According to r2SCAN, kagome-staircase Ni3V2O8(130) has a surface energy γ of 1.14 J m⁻².

According to r2SCAN+rVV10, the (101) surface of Ba2ScSbO3 (P4/nmm) has a surface energy γ of 0.65 J m⁻².

At the r2SCAN+rVV10 level, Al1 Li1 S2(10-14) (R-3m) shows a surface energy γ of 0.52 J m⁻².

At the r2SCAN level, AuCu3-type LaPb3(100) shows a surface energy γ of 0.60 J m⁻².

According to r2SCAN, the (10-13) surface of TaPt7 (P-6m2) has a surface energy γ of 1.82 J m⁻².

At the r2SCAN level, Al13 Cu2 Ge2 Ni12(0001) (P-3m1) (no spin) shows a surface energy γ of 0.19 J m⁻².

According to r2SCAN, Ca2 Hf1 O4(110) (Pbca) has a surface energy γ of 1.29 J m⁻².

At the r2SCAN level, F12 Li1 Mg4 Rh1(211) (I41md) (remark: may be polar) shows a surface energy γ of 0.83 J m⁻².

At the r2SCAN level, Ga2 O9 Y4(100) (P21/c) shows a surface energy γ of 1.18 J m⁻².

At the r2SCAN level, the (10-10) surface of LiPb3SiSe4Br3 (P63) (another cut) shows a surface energy γ of 0.19 J m⁻².

According to r2SCAN+rVV10, Hg2 In1 Li1 Te4(102) (I-42m) has a surface energy γ of 0.35 J m⁻².

At the PBEsol level, Ba1 Pd1(20-21) (P63/mmc) shows a surface energy γ of 0.68 J m⁻².